Crystal; Symmetry; Case; Method; Quadrupole coupling eQVzz/h of ²⁷Al [MHz]; Net spin on the atom (in its Voronoi cell) [electrons]
α-Al2O3; R-3c; Cu_Al defect, charge 0, spin 1, about C3 symmetry, nucleus: Al with 6 O at 1.86 to 1.97 Å, 2.64 Å from the atom with the most spin; PBEsol on HSE06 geometries; 2.34; -0.003